Simulation summary

Q: What does r2SCAN give for Sm6RuO12 (space group R-3, No. 148)?
A: The Nv at 300 K is 2.9e+20 cm⁻³, the spacing between the uppermost valence band and the next one of like spin is 0.03 eV and the absolute energy difference between the majority- and minority-spin VBMs is 0.26 eV.

Task: estimate the r²SCAN+U result for Li4VCl6F (space group R3m, No. 160).
Answer: Nv at 300 K 3.1e+20 cm⁻³, spacing between the uppermost valence band and the next one of like spin 0.07 eV and absolute energy difference between the majority- and minority-spin VBMs 0.70 eV

Task: estimate the r2SCAN result for Rb2Tl3PuO6 (space group C2/m, No. 12).
Answer: Nv at 300 K 3.3e+19 cm⁻³, spacing between the uppermost valence band and the next one of like spin 0.55 eV and absolute energy difference between the majority- and minority-spin VBMs 0.01 eV

Task: estimate the r2SCAN result for FrReF6 (space group R-3m).
Answer: Nv at 300 K 1.7e+21 cm⁻³ and spacing between the uppermost valence band and the next one of like spin 0.00 eV

Task: estimate the r2SCAN result for Tl4PbPu3O12 (space group Im-3m, No. 229).
Answer: Nv at 300 K 4.3e+19 cm⁻³, spacing between the uppermost valence band and the next one of like spin 0.20 eV and absolute energy difference between the majority- and minority-spin VBMs 0.68 eV

Q: What does r²SCAN+U give for MgTaMoO6 (space group P4_2nm, No. 102)?
A: The Nv at 300 K is 3.9e+20 cm⁻³, the spacing between the uppermost valence band and the next one of like spin is 0.10 eV and the absolute energy difference between the majority- and minority-spin VBMs is 0.75 eV.

Q: What does r²SCAN+U give for ZnMnO3 (space group Pnma)?
A: The Nv at 300 K is 1.6e+20 cm⁻³, the spacing between the uppermost valence band and the next one of like spin is 0.00 eV and the absolute energy difference between the majority- and minority-spin VBMs is 0.31 eV.

Task: estimate the r²SCAN+rVV10 result for C12H16CoN6O2S2 (space group P-1, No. 2).
Answer: Nv at 300 K 8.1e+20 cm⁻³, spacing between the uppermost valence band and the next one of like spin 0.08 eV and absolute energy difference between the majority- and minority-spin VBMs 0.39 eV